Calculated properties

SrYLuF8 (C2) | MS2 (remark: doubtful: it includes the strain energy of another functional's geometry) | energy of mixing from SrY2F8 and SrLu2F8 in the C2/m structure: 0.643 meV/atom